First-principles data

[rev-vdW-DF2] ordered YTe0.5Se0.5 (P63/mmc), I incorporated on the Se sublattice, 1 out of 8: density of states N(E) averaged over approximately E_F ± 0.4 eV = 0.420 states/eV per atom
[r2SCAN meta-GGA] Mo2Re2S5Te3 (Pm), neutral Te vacancy (site 1 of 3), 48-atom cell (remark: doubtful: the cells may differ in a second way, such as a distortion that only some of them made, so their differences needn't come from the stated change): density of states N(E) averaged over approximately E_F ± 0.4 eV = 0.348 states/eV per atom
[HSE06 hybrid DFT] Sn7NbIr4 (Amm2), dopant pair: middle: density of states N(E) averaged over approximately E_F ± 0.4 eV = 0.305 states/eV per atom
[BEEF-vdW] In2Ag3Au8 (Cmmm), neutral H interstitial, calculated in a cell of 26 atoms: density of states N(E) averaged over approximately E_F ± 0.4 eV = 0.303 states/eV per atom
[TM] BiPd2Te3 (P-3m1), I incorporated on the Te sublattice, 1 out of 18: density of states N(E) averaged over approximately E_F ± 0.4 eV = 0.504 states/eV per atom
[MS-PBEl] Al5Cu2 (R-3m), neutral Al antisite on the Cu site, calculated in a cell of 49 atoms: density of states N(E) averaged over approximately E_F ± 0.4 eV = 0.341 states/eV per atom
[HSE06 hybrid DFT] In3RhMg12 (P4/mmm): density of states N(E) averaged over approximately E_F ± 0.4 eV = 0.345 states/eV per atom
[DFT (PBEsol)] Sn2Mn6CN (C2/m): density of states N(E) averaged over approximately E_F ± 0.4 eV = 0.820 states/eV per atom, spin polarization ratio near the Fermi energy = -28.93 %, polycrystalline shear modulus in the Voigt-Reuss-Hill approximation = 55.51 GPa, VRH-averaged elastic modulus E = 149.3 GPa, largest normal-mode wavenumber at the simulation cell's Brillouin-zone center = 667.2 1/cm, largest atomic spin magnetic moment = 2.477 μ_B
[r2SCAN+SOC] LaRh2CoGa4 (R-3m), neutral Ga-on-La antisite, 32-atom cell: density of states N(E) averaged over approximately E_F ± 0.4 eV = 0.510 states/eV per atom
[DFT (PBEsol)] AuCrSe4 (P2/m), Mo incorporated on the Cr sublattice, 1 out of 4: density of states N(E) averaged over approximately E_F ± 0.4 eV = 0.348 states/eV per atom, spin polarization ratio near the Fermi energy = 0.84 %, net spin magnetization integrated over the cell = 1.97 μ_B, largest atomic spin magnetic moment = 2.673 μ_B
[r2SCAN meta-GGA] AgLa3Mg2 (P4/mmm), Au incorporated on the Ag sublattice, 1 out of 4: density of states N(E) averaged over approximately E_F ± 0.4 eV = 0.972 states/eV per atom
[HSE06 hybrid DFT] V2Nb3N5 (P-6m2), P incorporated on the N sublattice (next to 3 Nb and 3 V), 1 out of 20: density of states N(E) averaged over approximately E_F ± 0.4 eV = 0.078 states/eV per atom